First-principles data

scandium thallium selenide (ScTlSe2) (P6_3/mmc), in the YTlSe2 lattice
functional: DFT-HSE06
calculated VBM–CBM gap: 1.34 eV

tungsten nitride (WN2) (P-6m2), +2.4% equibiaxial strain in (10-10)
functional: N12-SX
calculated minimum vertical band gap: 1.888 eV

SnSi4Ge2C (Pm)
functional: DFT-HSE06
volume per atom: 19.4 Å^3/atom

Mg2CdHgZn2Te6 (P2), +2.4% biaxial strain in (001), no Poisson relaxation
functional: DFT-HSE06
calculated VBM–CBM gap: 0.93 eV

ordered In0.5Al0.5N (P3m1), +1.6% strain along the [1-100] axis, no transverse cell relaxation
functional: DD-r²SCANH
calculated minimum vertical band gap: 2.335 eV
expt.: In0.5Al0.5N (alloy, wurtzite, P63mc): optical gap = 2.56 eV (film, sputtered on sapphire, degenerate n-type 10^20-10^21 cm-3, Burstein-Moss shifted)

Fr2LuAgI2Br4 (I4/mmm)
functional: r²SCAN+SOC
volume per atom: 38.2 Å^3/atom

Sn3SSeTe (I4mm)
functional: Hartree-Fock
calculated VBM–CBM gap: 4.01 eV

ordered Al0.5Sc0.5N (C2/m), -3% equibiaxial strain in (100)
functional: DFT-r2SCAN
elastic strain energy: 33.98 meV per atom
direction-averaged in-plane stress σ_ip (positive for tension): -19.25 GPa

magnesium nickel oxide (Mg3NiO4) (Pm-3m), uniaxial strain ∥ [110]: +1.5%
functional: DD-RSH-CAM
magnetization M: 0.00 μB per atom

Ga7P5As2 (R3m)
functional: DFT-r2SCAN
ρ_calc: 4.490 g cm⁻³
average distance from each atom to its closest neighbor: 2.374 Å
cell length a: 3.898 Å
⟨d_NN⟩ (Ga site, 4-fold coordination): 2.387 Å

lead tin sulfide (Pb3SnS4) (R-3m)
functional: SG4
calculated VBM–CBM gap: 0.00 eV

TaNbB4 (Pmmm), 1 + 1 superlattice
functional: DFT-HSE06
remark: doubtful: it includes the strain energy of another functional's geometry
formation energy per atom: -0.77 eV atom⁻¹